Crystal; Space group; Case; Theory; Remark; Result
thallium neodymium selenide TlNdSe2; #166; -; HSE06 hybrid DFT; -; "a-axis electrical conductivity per relaxation time σ/τ of the undoped material at 900 K 0.00030 ×10¹⁸ per Ω m s; c-axis electrical conductivity per relaxation time σ/τ of the undoped material at 900 K 0.00034 ×10¹⁸ per Ω m s"
chromium titanium vanadium selenide CrTiVSe4; #8; at a temperature of 300 K; r2SCAN meta-GGA; -; "lattice contribution to the thermal conductivity along a within one grain of size 100 nm 3.3 W/mK; intragranular κ_lat along the b axis (grain size 100 nm) 5.0 W/mK; lattice thermal conductivity along the c axis within a single 100 nm grain 3.7 W/mK"
Sr3GaP3; Cmce; holes; r²SCAN + SOC; The undoped crystal's own electrons and holes change the coefficient by 10 μV/K or more up to 10¹⁸ per cm³ at 900 K, and the second set's often at heavier doping and lower temperature too. Those values hang on the gap, and on giving electrons and holes the same relaxation time. r2SCAN usually makes a gap too narrow. HSE06 gives these bands a gap of 1.37 eV; "maximum S²σ/τ at room temperature 7.7 ×10¹⁰ W/(m K² s); maximum S²σ/τ at 600 K 20 ×10¹⁰ W/(m K² s); maximum S²σ/τ at 900 K 29 ×10¹⁰ W/(m K² s)"
Y4N2SeS2; #12; holes in the valence band; HSE06 + SOC; -; "thermopower S with 1e+18 carriers/cm³ at 900 K 633 μV/K; thermopower S with 1e+19 carriers/cm³ at 900 K 436 μV/K; thermopower S with 1e+20 carriers/cm³ at 900 K 243 μV/K; thermopower S with 1e+21 carriers/cm³ at 900 K 78 μV/K"
monoclinic Sc2O3; -; at a temperature of 600 K; r2SCAN meta-GGA; -; "κ_lat (a axis) 3.1 W/mK; κ_L along b 4.2 W/mK; lattice thermal conductivity along the c axis 3.1 W/mK"
strontium zinc hafnium sulfide Sr2ZnHfS5; #36; n-type carriers; HSE06 + SOC; -; "maximum S²σ/τ at room temperature 6.9 ×10¹⁰ W/(m K² s); maximum S²σ/τ at 600 K 15 ×10¹⁰ W/(m K² s); maximum S²σ/τ at 900 K 23 ×10¹⁰ W/(m K² s)"
BaSrMgAsP; #36; -; r²SCAN + SOC; -; "intrinsic Seebeck coefficient at 600 K -398 μV/K; intrinsic Seebeck coefficient at 900 K -301 μV/K"
Ba4GeP4; #218; at a temperature of 300 K; r²SCAN+rVV10; -; "median heat-carrier MFP 110 nm; median speed of heat-carrying phonons 2.1 km s⁻¹; median τ of heat-carrying phonons 48 ps"
rubidium platinum fluoride Rb2PtF6; #164; at a temperature of 300 K; r2SCAN meta-GGA; -; "cutoff frequency for 50% of the phonon heat transport in 100 nm grains 45 cm^-1; cutoff frequency for 90% of the phonon heat transport in 100 nm grains 200 cm^-1"
KErS2; R-3m; -; r²SCAN+rVV10; -; "mean force-constant self-term for K 43 N/m; mean force-constant self-term for Er 142 N/m; mean force-constant self-term for S 104 N/m"
BaVAs2O8; P21/c; at 300 K; r²SCAN+U; -; "lattice contribution to the thermal conductivity along a within one grain of size 100 nm 1.0 W/mK; intragranular κ_lat along the b axis (grain size 100 nm) 0.99 W/mK; lattice thermal conductivity along the c axis within a single 100 nm grain 1.1 W/mK"
Ba3Mo2O9; R-3c; -; r2SCAN meta-GGA; -; "dominant Raman mode frequency 837 cm^-1; percentage of the total Raman spectral area in the strongest line 28; scattering efficiency of the most intense Raman band 420 ×10⁻⁹ per cm per sr; Raman efficiency (total) 1500 ×10⁻⁹ per cm per sr; isotropic average of the electronic dielectric tensor 4.13"
rocksalt YAs; -; holes in the valence band; r²SCAN + SOC; The undoped crystal's own electrons and holes change the coefficient by 10 μV/K or more up to 10²⁰ per cm³ at 300 K, up to 10²⁰ at 600 K and up to 10²¹ at 900 K, and the second set's often at heavier doping and lower temperature too. Those values, of which some even have their sign reversed, hang on the overlap, and on giving electrons and holes the same relaxation time. r2SCAN can close a real gap. HSE06 gives these bands no gap; "thermopower S with 1e+18 carriers/cm³ at 900 K -23 μV/K; thermopower S with 1e+19 carriers/cm³ at 900 K -22 μV/K; thermopower S with 1e+20 carriers/cm³ at 900 K -17 μV/K; thermopower S with 1e+21 carriers/cm³ at 900 K 41 μV/K"
okayamalite (Ca2SiB2O7); -; -; r2SCAN meta-GGA; -; computed minimum direct band gap 6.75 eV
MgCdSe2; R3m; -; r²SCAN+rVV10 and r²SCAN; -; "piezoelectric stress coefficient e_33 maximized over crystal orientation 0.29 C/m2; max. longitudinal piezo coefficient d 6.1 pC/N; largest shear piezoelectric modulus d 10.3 pC/N; hydrostatic charge coefficient d_h (absolute value) 0.2 pC/N; highest longitudinal piezoelectric coefficient g 84.7 mV m/N; (k_t²)_max 1.4 %"
barium vanadium sulfide Ba3V2S8; #166; -; r²SCAN+rVV10; -; computed band gap 1.47 eV
benitoite-type KMgP3O9; -; -; HSE06 hybrid DFT; -; "high-frequency dielectric constant ε_∞ 2.30; RI 1.52; birefringence 0.013; sub-bandgap reflectance 0.042; α_el 13.5 Å³ per formula unit"
antifluorite Mg2Pb; -; holes in the valence band; r²SCAN + SOC; The undoped crystal's own electrons and holes change the coefficient by 10 μV/K or more up to 10²⁰ per cm³ at 300 K, up to 10²⁰ at 600 K and up to 10²⁰ at 900 K, and the second set's often at heavier doping and lower temperature too. Those values, of which some even have their sign reversed, hang on the overlap, and on giving electrons and holes the same relaxation time. r2SCAN can close a real gap. HSE06 gives these bands no gap; "thermopower S with 1e+18 carriers/cm³ at 900 K -83 μV/K; thermopower S with 1e+19 carriers/cm³ at 900 K -79 μV/K; thermopower S with 1e+20 carriers/cm³ at 900 K -41 μV/K; thermopower S with 1e+21 carriers/cm³ at 900 K 60 μV/K"
Ba2GeSe2S2; P21/m; holes; HSE06 + SOC; -; "thermopower S with 1e+18 carriers/cm³ at 600 K 597 μV/K; thermopower S with 1e+19 carriers/cm³ at 600 K 400 μV/K; thermopower S with 1e+20 carriers/cm³ at 600 K 212 μV/K; thermopower S with 1e+21 carriers/cm³ at 600 K 61 μV/K"
Cu2HgGeTeS3; #8; -; r2SCAN meta-GGA; may be too low, without LO-TO splitting; highest phonon frequency ω_max 361 cm^-1
MgMnO(PO4); #9; at a temperature of 600 K; r²SCAN+U; -; "cubic anharmonicity of the forces at classical thermal amplitudes as a percentage of the harmonic term 19; percentage contribution of four-phonon processes to the scattering of heat-carrying phonons 18; percentage of κ_lat carried by phonon coherences 35"
AgAuCl4; C2/c; holes; HSE06 + SOC; -; "thermopower S with 1e+18 carriers/cm³ at 600 K 724 μV/K; thermopower S with 1e+19 carriers/cm³ at 600 K 526 μV/K; thermopower S with 1e+20 carriers/cm³ at 600 K 332 μV/K; thermopower S with 1e+21 carriers/cm³ at 600 K 160 μV/K"
silver scandium aluminum telluride Ag2ScAlTe4; #82; -; r²SCAN+rVV10 and r²SCAN; -; "piezoelectric stress coefficient e_33 maximized over crystal orientation 0.07 C/m2; max. longitudinal piezo coefficient d 3.7 pC/N; largest shear piezoelectric modulus d 10.2 pC/N; hydrostatic charge coefficient d_h (absolute value) 0.0 pC/N; highest longitudinal piezoelectric coefficient g 42.6 mV m/N; (k_t²)_max 0.1 %"
YTeF; #129; -; r²SCAN+rVV10; -; computed band gap 0.96 eV